DFT results

Ga3ZnHf3 [C2/m], Cd atom occupying a Ga lattice site (next to 1 Ga, 5 Hf and 3 Zn), 1 of 18 replaced by DFT-r2SCAN => DOS near E_F (about ±0.4 eV) 0.463 states/eV per atom
BaLu2NiO5 [Immm] by v2-sregTM => largest local spin magnetic moment μ_spin 1.603 Bohr magnetons
Y2SiS(100) surface [I41/amd], t_film = 11.2 Å by optB88-vdW => computed band-gap energy 0.00 eV
Au4ZnGe [Fddd], (010) surface, 11.3 Å film by DFT-PBEsol => surface energy 1.00 J m-2
SnTi2N [R3m] by PET-MAD-S 1.6 (machine-learned potential) => softest optical mode frequency at q = 0 (negative if unstable) 96.37 cm^-1
lead dioxide (PbO2) [Pnnm], (001) face, t_film = 8.5 Å by DFT-r2SCAN => computed E_g (direct) 0.219 eV
Cu2Ag7(100) surface [C2/m], t_film = 4.3 Å by HSE12s => work function 4.29 eV
Ru2CaBGe2 [P4/mmm], neutral B vacancy, pure-element reservoirs, 24-atom supercell by BEEF-vdW (remark: doubtful: it includes the strain energy of another functional's geometry) => E_f -0.81 eV